First-principles data

With r2SCAN+rVV10, we obtain for the (102) surface of chalcopyrite BeSiSb2 (I-42d) a surface energy per unit area of 0.98 J m⁻². With r²SCAN, we obtain for the (111) surface plane of Heusler MgNi2In (spin polarisation off) a surface energy per unit area of 1.51 J m⁻². Calculations on Sc5Pt26Te10 (No. 79) with r²SCAN yield a bulk modulus B of 64 GPa. Calculations on the (111) surface plane of Ba3Sc2Te2O12 (No. 115) with r²SCAN yield a surface energy per unit area of 1.22 J m⁻². With r2SCAN+rVV10, we obtain for SiCl2 (No. 62) a shear modulus μ of 7 GPa and a modulus of elasticity in tension of 18 GPa. With r2SCAN+rVV10, we obtain for Ca3Mg2RuO3 (No. 123) a bulk modulus B of 107 GPa. With r²SCAN, we obtain for ZrNiAs (No. 62) a V/N of 15.3 A^3/atom. Calculations on YHf3N5 (No. 8) with r²SCAN yield an enthalpy of formation of -1.91 eV atom⁻¹. Calculations on Pa4N5Te3 (No. 139) with r²SCAN yield a total magnetic moment per atom of 0.00 Bohr magnetons per atom. Calculations on the (0001) surface plane of MgAg2 (No. 164) with r²SCAN yield a work function Φ of 4.21 eV. With HSE, we obtain for BiAlO3 (Pcca) a V/N of 13.4 A^3/atom. With HSE, we obtain for TlLu7Ge4O20 (No. 7) a calculated bandgap of 3.79 eV.